Calculated properties

crystal  system  functional  remark  shortest N–Ir interatomic distance [Å]  Bader charge on the nitrogen solute [e]  change in grain boundary normal expansion with respect to the clean boundary [Å]
nitrogen at a Σ3 (112)[1-10] symmetrical tilt grain boundary in face-centered cubic iridium  interstitial, 5.52 solute atoms per nm²  DFT (r2SCAN)  the solute changed the boundary's structure  1.94  -0.88  0.29